Simulation summary

Compound & Theory & Remark & Spread (standard deviation) across near-void sites of the two-hydroxyl energy relative to the whole molecule [eV] \\
\hline
water molecule added to amorphous indium–zinc oxide (In:Zn = 2:1), either intact or as two hydroxyl groups & DD-PBE0 & a learned potential made the glass; not checked against measurements, and a related check on crystals missed & 0.39 \\